At the HSE06 level, holes in NdKTe2 in R-3m shows a Seebeck coefficient at 600 K and a carrier concentration of 1e+18 cm⁻³ of 591 μV K⁻¹, a Seebeck coefficient at 600 K and a carrier concentration of 1e+19 cm⁻³ of 394 μV K⁻¹, a Seebeck coefficient at 600 K and a carrier concentration of 1e+20 cm⁻³ of 206 μV K⁻¹ and a Seebeck coefficient at 600 K and a carrier concentration of 1e+21 cm⁻³ of 69 μV K⁻¹.

At the HSE06 + spin-orbit coupling level, holes in β-tungsten(VI) oxide in Pbcn shows a Seebeck coefficient at 600 K and a carrier concentration of 1e+18 cm⁻³ of 833 μV K⁻¹, a Seebeck coefficient at 600 K and a carrier concentration of 1e+19 cm⁻³ of 635 μV K⁻¹, a Seebeck coefficient at 600 K and a carrier concentration of 1e+20 cm⁻³ of 437 μV K⁻¹ and a Seebeck coefficient at 600 K and a carrier concentration of 1e+21 cm⁻³ of 242 μV K⁻¹.

According to r²SCAN + spin-orbit coupling, n-type carriers in TbCsS2 in R-3m has a Seebeck coefficient at 600 K and a carrier concentration of 1e+18 cm⁻³ of -604 μV K⁻¹, a Seebeck coefficient at 600 K and a carrier concentration of 1e+19 cm⁻³ of -407 μV K⁻¹, a Seebeck coefficient at 600 K and a carrier concentration of 1e+20 cm⁻³ of -216 μV K⁻¹ and a Seebeck coefficient at 600 K and a carrier concentration of 1e+21 cm⁻³ of -71 μV K⁻¹.

According to HSE06 + spin-orbit coupling, holes in BiYSe3 in P21/m has a Seebeck coefficient at 600 K and a carrier concentration of 1e+18 cm⁻³ of 545 μV K⁻¹, a Seebeck coefficient at 600 K and a carrier concentration of 1e+19 cm⁻³ of 348 μV K⁻¹, a Seebeck coefficient at 600 K and a carrier concentration of 1e+20 cm⁻³ of 162 μV K⁻¹ and a Seebeck coefficient at 600 K and a carrier concentration of 1e+21 cm⁻³ of 63 μV K⁻¹.

At the r²SCAN + spin-orbit coupling level, holes in Li2AlO4B in P21/c (remark: The holes are so heavy that they may hop rather than move in bands, which the calculation assumes) shows a Seebeck coefficient at 600 K and a carrier concentration of 1e+18 cm⁻³ of 820 μV K⁻¹, a Seebeck coefficient at 600 K and a carrier concentration of 1e+19 cm⁻³ of 622 μV K⁻¹, a Seebeck coefficient at 600 K and a carrier concentration of 1e+20 cm⁻³ of 423 μV K⁻¹ and a Seebeck coefficient at 600 K and a carrier concentration of 1e+21 cm⁻³ of 222 μV K⁻¹.

At the HSE06 + spin-orbit coupling level, n-type carriers in Ca3TeS2 in P-3m1 shows a Seebeck coefficient at 600 K and a carrier concentration of 1e+18 cm⁻³ of -581 μV K⁻¹, a Seebeck coefficient at 600 K and a carrier concentration of 1e+19 cm⁻³ of -384 μV K⁻¹, a Seebeck coefficient at 600 K and a carrier concentration of 1e+20 cm⁻³ of -195 μV K⁻¹ and a Seebeck coefficient at 600 K and a carrier concentration of 1e+21 cm⁻³ of -60 μV K⁻¹.

At the r²SCAN + spin-orbit coupling level, holes in SLAO (SrLaAlO4) in I4mm shows a Seebeck coefficient at 600 K and a carrier concentration of 1e+18 cm⁻³ of 795 μV K⁻¹, a Seebeck coefficient at 600 K and a carrier concentration of 1e+19 cm⁻³ of 596 μV K⁻¹, a Seebeck coefficient at 600 K and a carrier concentration of 1e+20 cm⁻³ of 399 μV K⁻¹ and a Seebeck coefficient at 600 K and a carrier concentration of 1e+21 cm⁻³ of 206 μV K⁻¹.

At the HSE06 + spin-orbit coupling level, n-type carriers in Mg6Ge2Si in Immm shows a Seebeck coefficient at 600 K and a carrier concentration of 1e+18 cm⁻³ of -366 μV K⁻¹, a Seebeck coefficient at 600 K and a carrier concentration of 1e+19 cm⁻³ of -325 μV K⁻¹, a Seebeck coefficient at 600 K and a carrier concentration of 1e+20 cm⁻³ of -157 μV K⁻¹ and a Seebeck coefficient at 600 K and a carrier concentration of 1e+21 cm⁻³ of -64 μV K⁻¹.

According to r²SCAN + spin-orbit coupling, n-type carriers in ordered Sn0.5Ge0.5O2 in I41md has a Seebeck coefficient at 600 K and a carrier concentration of 1e+18 cm⁻³ of -398 μV K⁻¹, a Seebeck coefficient at 600 K and a carrier concentration of 1e+19 cm⁻³ of -209 μV K⁻¹ and a Seebeck coefficient at 600 K and a carrier concentration of 1e+20 cm⁻³ of -68 μV K⁻¹.

At the r²SCAN + spin-orbit coupling level, holes in TlMgY in P-62m (remark: The undoped crystal's own electrons and holes change the coefficient by 10 μV/K or more up to 10²⁰ per cm³ at 300 K, up to 10²⁰ at 600 K and up to 10²¹ at 900 K, and the second set's often at heavier doping and lower temperature too. Those values, of which some even have their sign reversed, hang on the overlap, and on giving electrons and holes the same relaxation time. r2SCAN can close a real gap. HSE06 gives these bands no gap) shows a Seebeck coefficient at 600 K and a carrier concentration of 1e+18 cm⁻³ of -35 μV K⁻¹, a Seebeck coefficient at 600 K and a carrier concentration of 1e+19 cm⁻³ of -34 μV K⁻¹, a Seebeck coefficient at 600 K and a carrier concentration of 1e+20 cm⁻³ of -22 μV K⁻¹ and a Seebeck coefficient at 600 K and a carrier concentration of 1e+21 cm⁻³ of 46 μV K⁻¹.

According to r²SCAN + spin-orbit coupling, n-type carriers in C4H6AgN3O3S in P-1 has a Seebeck coefficient at 600 K and a carrier concentration of 1e+18 cm⁻³ of -672 μV K⁻¹, a Seebeck coefficient at 600 K and a carrier concentration of 1e+19 cm⁻³ of -474 μV K⁻¹, a Seebeck coefficient at 600 K and a carrier concentration of 1e+20 cm⁻³ of -277 μV K⁻¹ and a Seebeck coefficient at 600 K and a carrier concentration of 1e+21 cm⁻³ of -86 μV K⁻¹.

At the r²SCAN + spin-orbit coupling level, holes in Cu2AgPS4 in Pmn21 shows a Seebeck coefficient at 600 K and a carrier concentration of 1e+18 cm⁻³ of 597 μV K⁻¹, a Seebeck coefficient at 600 K and a carrier concentration of 1e+19 cm⁻³ of 400 μV K⁻¹, a Seebeck coefficient at 600 K and a carrier concentration of 1e+20 cm⁻³ of 221 μV K⁻¹ and a Seebeck coefficient at 600 K and a carrier concentration of 1e+21 cm⁻³ of 116 μV K⁻¹.